DFT results

Within PBEsol+DMFT, Mn4Co4BiSb3 (space group P-43m) (on the lattice of Mn4Rh4BiSb3) is found to have a max. long-lived d moment (PM state) of 3.731 μB and a maximum instantaneous local moment of a d shell of 3.854 μB.
Ti5MoCo4 (space group P4/mmm) (+1.5% biaxial strain in the (110) plane, other dimensions held) was studied in DFT-PBEsol, where its average DOS within approximately ±0.2 eV of the Fermi level equals 1.053 states/eV per atom, its total energy per atom referenced to zero strain equals 7.692 meV/atom and its average in-plane stress (σxx + σyy)/2 (tensile > 0) equals 5.897 GPa.
Sr₂ZnAsBi (space group Cmc2₁) was studied in DFT-PBEsol (remark: doubtful: the gap is so narrow that the bands may be crossed or inverted), where its theoretical electronic band gap equals 0.0 eV.
B4PAsSb2 (space group R3m) (+1% uniaxial strain along [11-20], other dimensions held) was studied in optB88-vdW, where its theoretical Eg (direct) equals 1.339 eV.